{"formula": "dissociative attachment of a free electron to CF2Cl (gas phase, products CFCl⁻ and F)", "xc": "ωB97M-V//ωB97X-D3(BJ)", "remark": "not checked against measurements", "thermochemical threshold energy at 0 K [eV]": 2.93}
{"formula": "dissociative electron capture by gaseous RhBr(CO)3 to form the RhBr(CO)2⁻ anion and neutral CO", "xc": "PBE0-D3(BJ)//ωB97X-D3(BJ)", "remark": "not checked against measurements", "thermochemical threshold energy at 0 K [eV]": -0.87}
{"formula": "gas-phase dissociative ionization e⁻ + Ta(NtBu)(NH2)3 → Ta(NtBu)(NH2)2⁺ + NH2 + 2 e⁻", "xc": "ωB97M-V//ωB97X-D3(BJ)", "remark": "not checked against measurements", "thermochemical threshold energy at 0 K [eV]": 10.77}
{"formula": "process ZrCl(NH2)(g) + e⁻ → Zr(NH2)(g) + Cl⁺(g) + 2e⁻", "xc": "ωB97M-V//ωB97X-D3(BJ)", "remark": "not checked against measurements; a ground state's spin is unsure", "thermochemical threshold energy at 0 K [eV]": 18.12}
{"formula": "Cl-atom loss on electron ionization of gaseous ReCl3 (products: ReCl2⁺ + Cl + 2 e⁻)", "xc": "B2GP-PLYP-D3(BJ)//ωB97X-D3(BJ)", "remark": "not checked against measurements", "thermochemical threshold energy at 0 K [eV]": 12.14}
{"formula": "gas-phase dissociative ionization e⁻ + iPrOH → (CH3)2COH + H⁺ + 2 e⁻", "case": "parent molecule: isopropanol", "xc": "ωB97M-V//ωB97X-D3(BJ)", "thermochemical threshold energy at 0 K [eV]": 17.39}
{"formula": "the gas-phase dissociative ionization e⁻ + MoCl5(NHMe2) → MoCl4(NHMe2)⁺ + Cl + 2 e⁻", "xc": "r²SCAN-D4//ωB97X-D3(BJ)", "remark": "not checked against measurements", "thermochemical threshold energy at 0 K [eV]": 9.97}
{"formula": "dissociative electron ionisation of isolated AlH3(PH3) (products: AlH3, PH3⁺, 2 e⁻)", "xc": "CCSD(T)//ωB97X-D3(BJ)", "remark": "not checked against measurements", "thermochemical threshold energy at 0 K [eV]": 10.36}
{"formula": "the gas-phase dissociative electron attachment e⁻ + RuCl2(OH) → RuCl(OH)⁻ + Cl", "xc": "CCSD(T)//ωB97X-D3(BJ)", "remark": "not checked against measurements; a ground state's spin is unsure", "thermochemical threshold energy at 0 K [eV]": 0.47}
{"formula": "process SiH3O(g) + e⁻ → Si(O)H2(g) + H⁺(g) + 2e⁻", "case": "parent molecule: siloxy radical", "xc": "r²SCAN-D4//ωB97X-D3(BJ)", "remark": "not checked against measurements", "thermochemical threshold energy at 0 K [eV]": 14.99}
{"formula": "gas-phase dissociative ionization e⁻ + Ni(OMe)2 → Ni(OMe)⁺ + OCH3 + 2 e⁻", "xc": "r²SCAN-D4//ωB97X-D3(BJ)", "remark": "not checked against measurements", "thermochemical threshold energy at 0 K [eV]": 11.48}
{"formula": "gas-phase dissociative ionization e⁻ + BF3(PMe3) → BF2(PMe3)⁺ + F + 2 e⁻", "xc": "B2GP-PLYP-D3(BJ)//ωB97X-D3(BJ)", "remark": "not checked against measurements", "thermochemical threshold energy at 0 K [eV]": 11.70}